We ran HSE06 hybrid DFT on NaPaO<sub>3</sub> [Pm-3m] and found that its computed minimum direct band gap is 4.69 eV.
When the (010) surface of Ti2ZnN [Cmcm] is calculated with r2SCAN meta-GGA, the non-dissociative NH<sub>3</sub> adsorption energy with the r2SCAN functional is -0.55 eV.
When MnCo<sub>2</sub>Al<sub>4</sub> [R-3m] is calculated with r2SCAN meta-GGA, the bulk modulus K is 145 GPa.
When MnWN<sub>2</sub> (001) [Pbcm] is calculated with r2SCAN meta-GGA, the non-dissociative H<sub>2</sub> adsorption energy with the r2SCAN functional is -0.44 eV.
When Fe<sub>2</sub>Ni<sub>3</sub> [C2/m] is calculated with r2SCAN meta-GGA, the ΔE<sub>f</sub> is -0.07 eV atom⁻¹.
We ran DD-r²SCANH with spin-orbit coupling on CuMg<sub>2</sub>GaS<sub>4</sub> [I-4] and found that its energy by which the lowest direct gap exceeds the band gap with the DD-r2SCANH functional is 0.00 eV.
We ran r2SCAN meta-GGA on Ca5RhIn2 [I4/mcm] and found that its net magnetic moment μ is 0.00 Bohr magnetons per atom.
When O3-NaScO<sub>2</sub> [R-3m] is calculated with HSE06 hybrid DFT, the computed band gap is 5.87 eV.
When MgGa<sub>2</sub>SiN<sub>4</sub> [I-42m] is calculated with r²SCAN+rVV10, the ρ is 4.72 g/cm3, the energy relative to competing phases is 28 meV/atom and the cohesive energy (E<sub>coh</sub>) is 5.01 eV atom⁻¹.
We ran r2SCAN meta-GGA on Lu<sub>3</sub>PbC<sub>2</sub> [P6<sub>3</sub>/mmc] (remark: the magnetic order is undecided) and found that its net magnetic moment μ is 0.08 Bohr magnetons per atom.
When Mn<sub>3</sub>Pd<sub>5</sub> [Cmmm] is calculated with r2SCAN meta-GGA, the elongation of the equilibrium morphology is 1.02, the degree of flatness of the equilibrium particle shape is 1, the mean specific surface energy of the Wulff polyhedron is 1.639 J m-2, the E<sub>form</sub> (5 nm NP) is -0.285 eV atom⁻¹ and the particle sphericity from the Wulff construction is 0.94.
When FeIrBr<sub>6</sub> [P-31c] is calculated with r²SCAN+rVV10, the net magnetic moment μ is 0.00 Bohr magnetons per atom.
We ran r²SCAN+rVV10 on Y<sub>3</sub>GeN<sub>2</sub> [P6<sub>3</sub>/mmc] and found that its ΔE<sub>f</sub> is -1.58 eV atom⁻¹.
When Sr<sub>2</sub>GeS<sub>4</sub> [P2<sub>1</sub>/m] is calculated with r2SCAN meta-GGA, the ρ is 3.52 g/cm3, the energy relative to competing phases is -43 meV/atom and the cohesive energy (E<sub>coh</sub>) is 4.39 eV atom⁻¹. Experiment gives it a density of 3.51 g/cm³ (monoclinic).
When Eu<sub>7</sub>GdEr<sub>8</sub>Te<sub>16</sub> [R-3m] is calculated with r²SCAN+rVV10, the bulk modulus K is 56 GPa.
When Rb<sub>24</sub>La<sub>7</sub>MoSb<sub>16</sub>O<sub>48</sub> [P-3m1] is calculated with r2SCAN meta-GGA (remark: the magnetic order is undecided), the net magnetic moment μ is 0.03 Bohr magnetons per atom.